Calculated properties

Crystal; Space group; Case; Theory; Remark; Isotropic ²⁹Si hyperfine coupling a [MHz]; Axial ²⁹Si hyperfine coupling b (A∥ = a + 2b) [MHz]
diamond cubic Si; -; Zn-Cr pair (Zn_Si–Crᵢ), charge +1, spin 3/2, about C3v symmetry, nucleus: Si with 3 Si at 2.36 Å, 1 Zn at 2.55 Å and 1 Cr at 2.61 Å, 2.61 Å from the atom with the most spin, mean of 3 alike; DD-PBE0 on HSE06 geometries; "may be spin-contaminated; the isotropic part lacks core polarization"; 19.9; 4.59
4H-SiC; P63mc; S on C's site, 4H polytype, charge +1, spin 1/2, on the hexagonal site of C, about Cs symmetry, nucleus: Si with 4 C at 1.88 to 1.89 Å, 2.71 Å from the atom with the most spin, mean of 2 alike; DD-PBE0 on HSE06 geometries; "rough, as it's sensitive to the k-mesh; the isotropic part lacks core polarization"; -19.3; -1.52
sinoite (Si₂N₂O); -; substitutional Mn on the Si site, charge +1, spin 1, about C1 symmetry, nucleus: Si with 1 O at 1.61 Å and 3 N at 1.71 to 1.77 Å, 3.07 Å from the atom with the most spin, mean of 2 alike; hybrid DFT (HSE06); the isotropic part lacks core polarization; -8.20; -1.08
α-quartz SiO2; P3221; Hf on Si's site next to Hf on Si's site, charge +1, spin 1/2, about C1 symmetry, nucleus: Si with 4 O at 1.60 to 1.61 Å, 3.29 Å from the atom with the most spin; r2SCAN on HSE06 geometries; the isotropic part lacks core polarization; 2.41; -0.41